HfZrO4 in Pc, C migration by the interstitial mechanism, an ordered alloy, path: the lowest for long-range travel along one line, charge -2
functional: DFT-PBEsol
remark: a rival form or path lies close; not checked against measurements
ΔP_min, lowest principal value of the transition-state elastic dipole tensor less the orientational average of the ground-state one (P > 0 for expansion): -12.3 eV
intermediate principal value of the saddle-point elastic dipole tensor relative to the orientation-averaged ground state (positive = expansive): -4.5 eV
largest eigenvalue of ΔP_ij = P_ij(saddle) − ⟨P_ij(ground state)⟩ averaged over orientations (positive for lattice expansion): 6.9 eV